First-principles data

Calculations on tetragonal RhIrBaP2 (I-4m2) with rMGGAC yield an average DOS within approximately ±0.2 eV of the Fermi level of 0.477 states/eV per atom.